DFT results

Within r2SCAN, with HSE06's ε∞, InCrTeO6 (P321) is found to have a g_33,max of 7.9 mV m/N, a maximum electromechanical coupling coefficient k_t² of 0.1 %, a maximum thickness-shear mode (TSM) coupling k² of 0.3 % and a maximum piezoelectric energy-harvesting FOM (e31,f)²/(ε_0ε_r) of 0.7 GPa.
Within strained cells' stresses (r2SCAN+rVV10), stannite-type CZGeS is found to have an AMSET input longitudinal modulus of 135 GPa.
Within r2SCAN+rVV10, Sc4GeTe3 (Cmmm) is found to have a B_0 of 71 GPa.
Within r2SCAN, the (010) surface of Ba3Au2Sn3 (Cmcm) is found to have a surface energy per unit area of 0.6 J/m².
Within r2SCAN, RuAs4 (P2_1/c) is found to have a mean atomic volume of 19 Å^3/atom.
Within r2SCAN, KSn2 (P6_3/mmc) is found to have an electron-phonon resistivity at 300 K of 42 uOhm cm.
Within r2SCAN, Ca2Pd4As3 (I-4m2) is found to have a mean atomic volume of 20 Å^3/atom.
Within r2SCAN, the (110) surface of defect chalcopyrite manganese selenogallate (remark: may be polar) is found to have a surface energy per unit area of 0.6 J/m².
Cu8Si (I4/mmm) was studied in optB86b-vdW, where its volumetric mass density equals 8.41 g/cm^3, its formation energy with respect to competing phases equals 7 meV per atom and its total DOS at the Fermi energy equals 0.30 per eV per atom.
Within Boltzmann equation in the hybrid HSE06, CaZn2N2 (P-3m1) is found to have a proportion of lattice thermal conductivity due to interband phonon tunnelling at room temperature (Boltzmann transport, HSE06) of 2.64 %, a ratio of κ_L along the most conductive direction to that along the least conductive at room temperature (Boltzmann transport, HSE06) of 1.24, a HSE06 lattice thermal conductivity along the least conductive direction at room temperature of 8.70 W/m-K, a mean frequency-normalised phonon linewidth at room temperature from HSE06 Boltzmann transport of 2.56 % and an average κ_L at room temperature (HSE06, BTE) of 10.14 W/m-K.
Within r2SCAN+DMFT at 600 K with a fixed double counting, Mn2Fe5 (P-1) is found to have a DMFT luminous transmittance of a 10 nm thick metallic film of 18 %, a computed paramagnetic-state gap in the dynamical mean-field theory calculation of optical properties of 0.0 eV, a DMFT optical conductivity integrated up to 0.5 eV, normalized to the band-structure value of 56 %, a DMFT-calculated linear absorption coefficient for 5000 nm light of 34.4 per μm, a DMFT reflectance at 5000 nm of 87 % and a DMFT solar absorptance of a flat surface of 29.8 %.
Within r2SCAN with the coupling to phonons, Nb4GaC2 (Cmcm) is found to have a Sommerfeld coefficient γ (r2SCAN, SOC-corrected where applicable) of 9.38 mJ/(mol K²).
Within r2SCAN, AuCu3-type ScIn3 (Pm-3m) is found to have a ρ(300 K) for 8 nm × 8 nm wire (r2SCAN, SOC-corrected where applicable) of 30.7 uOhm cm, an electron transport relaxation time τ_tr at room temperature (Drude model, r2SCAN, incl. any SOC correction) of 8.2 fs, a ρ_ph(77 K) from Ziman's resistivity formula of 2.76 uOhm cm, a plasma frequency (r2SCAN, with any SOC correction) of 6.27 eV, a temperature coefficient of the phonon-limited resistivity at room temperature (r2SCAN, with any spin-orbit correction) of 0.352 % per K and a ratio of worst-direction to best-direction resistivity in r2SCAN, after any SOC correction of 1.00.
Within HSE06, SmTiO3Cl (C2/m) is found to have a high-frequency relative permittivity of 4.00, a min ω_opt(Γ) of 59 cm^-1 and a highest phonon frequency at Γ with the non-analytical term correction of 822 cm^-1.
Within r2SCAN+rVV10, from the Fermi surface, Nb3S2 (I4/mmm) is found to have an average plasma frequency ω_p of 4.47 eV.
K3Sr (Pm-3m) was studied in r2SCAN, where its root-mean-square band velocity at E_F equals 6.99 10⁵ m/s, its Drude plasma frequency for E ∥ a equals 4.06 eV, its b-axis plasma energy ħω_p equals 4.06 eV and its intraband plasma frequency for c-axis polarisation equals 4.06 eV.